First-principles data

LAK on r2SCAN geometries predicts that an O atom (bonded to 1 In and 2 Ga at 1.84 to 2.22 Å) in amorphous form of InGaZnO₄ (defect-free, melt-quenched sample 7) (remark: such values missed their lab check; a learned potential made the glass) has an oxygen-17 quadrupolar coupling C_Q of 4.69 MHz.
r2SCAN+rVV10 predicts that adsorbed SiH₄ on the hydroxylated (1̄11) surface of monoclinic ZrO₂, with 4.5 bridging OH groups per nm² (intact molecule, surface coverage 0.75 nm^-2) (remark: a bond of the surface opens) has a Bader net charge on the adsorbed molecule or its fragments of 0.20 e and a ΔE_vac on adsorption of 0.41 eV.